Calculated properties

wurtzite GaN in P63mc, Al on Ga's site next to Mn on Ga's site, charge 0, spin 2, about Cs symmetry, nucleus: Ga with 4 N at 1.94 to 1.97 Å, 3.15 Å from the atom with the most spin, mean of 2 alike by r2SCAN on HSE06 geometries => ⁶⁹Ga nuclear quadrupole coupling eQV_zz/h 5.20 MHz, site spin magnetisation (Voronoi-cell integration) 0.005 electrons